[binary-encounter-Bethe (BEB) theory on Hartree-Fock orbitals with an ωB97M-V threshold] gaseous Ta(OH)2, name: dihydroxotantalum (remark: not checked against measurements; Hartree-Fock's electronic state may differ from DFT's; a ground state's spin is unsure): σ_ion (total, electron impact, 50 eV) = 8.54 Å², σ_ion (total, electron impact, 70 eV) = 8.95 Å², σ_ion (total, electron impact, 100 eV) = 8.74 Å², σ_ion (total, electron impact, 200 eV) = 7.08 Å², σ_ion (total, electron impact, 500 eV) = 4.26 Å², σ_ion (total, electron impact, 1000 eV) = 2.61 Å²